First-principles data

- Cu5 In3 O4 (space group #12): MACE-MPA-0 (machine-learned potential) VRH shear modulus G 6.18 GPa, E_Hill 17.89 GPa
- GeSiO4 (space group P21), +0.8% biaxial strain in the (001) plane: revPBE+D3(BJ) CBM effective mass 0.66 m0
- S1 Se3 Ta2, two-dimensional crystal: MS2 density of states N(E) averaged over approximately E_F ± 0.2 eV 0.695 states/eV per atom
- Na3As-type Na3Sb: r2SCAN CBM effective mass 0.12 m0
- Pd2 Si1 (space group #225), (001) biaxial strain, ε_∥ = +1.5%, ε_⊥ = 0: PBEsol theoretical bandgap 0.0 eV [lab value: unstrained Pd2 Si1 (P-62m): band gap = 0 eV (a metal, no gap)]
- Pb1 Si3 Sn6 (space group #8), uniaxially strained by -4.5% along [100]: r2SCAN volume per atom 30 Å3/atom
- TiSiTe, sheet, on the lattice of ZrSiTe: PET-MAD-S 1.6 (machine-learned potential) (remark: without LO-TO splitting) top zone-centre optical mode 341 1/cm
- Nb1 O6 Ru1 Sr2 (space group #87): r2SCAN (remark: doubtful: it includes the strain energy of another functional's geometry) formation enthalpy -2.7 eV per atom
- Al1 B3 N2 P2 (space group #156): PET-OMat-S (machine-learned potential) (remark: doubtful: it includes the strain energy of another functional's geometry) formation enthalpy -0.2 eV per atom
- SrPbZrOsO6 (space group I-4): PBEsol volume per atom 13 Å3/atom
- ZrSi5N8 (space group R-3m): PBEsol elastic-constant Debye temperature T_D 1009 K
- Pd2 Sn2 Ti1 Zr1 (space group #115): r2SCAN volume per atom 21 Å3/atom